Computed values

Calculations on MgSr₂Ba in #99 with r²SCAN yield a Fermi-level density of states of 0.82 per eV per atom and a γ_bare of 7.72 mJ/(mol K²).
With r²SCAN+rVV10, we obtain for Rh₂Ba₈F in #12 a Fermi-level density of states of 0.67 per eV per atom and a γ_bare of 17.3 mJ/(mol K²).